Calculated properties

We ran r2SCAN+rVV10 on ZnAlSbTe [R3m] (at 300 K) and found that its phonon frequency at 50% of cumulative κ_lat (grain size 100 nm) is 63 cm^-1 and its phonon frequency at 90% of cumulative κ_lat (grain size 100 nm) is 107 cm^-1.
We ran r2SCAN on MgGeAs2 [I-42d] and found that its αV/3 at 100 K is 1.5 ppm/K, its αV/3 at 200 K is 4.6 ppm/K, its αV/3 at 300 K is 5.6 ppm/K, its αV/3 at 400 K is 5.9 ppm/K, its αV/3 at 500 K is 6.1 ppm/K and its αV/3 at 700 K is 6.3 ppm/K.